Simulation summary

According to hybrid DFT (HSE06), Ga3Zn6Au3SrBa2 in Fmm2 (remark: doubtful: it includes the strain energy of another functional's geometry) has a formation energy of -0.42 eV per atom.
According to DFT (r2SCAN), substitutional P on the C site (site 2 of 2) in Zr8C3N2 in C2/m (1/6 substitution) has a density of states within about 0.4 eV of the Fermi level of 0.439 states/eV per atom.
According to hybrid DFT (HSE06), Sr2KRbI6 in R3 has a calculated widest gap near the Fermi level of 5.004 eV and a calculated gap between filled and empty levels of 5.004 eV.
At the hybrid DFT (HSE06) level, the NbTiZr2N4 (110) surface in P4mm (4.4 Å slab) shows a density of states within about 0.2 eV of the Fermi level of 0.475 states/eV per atom.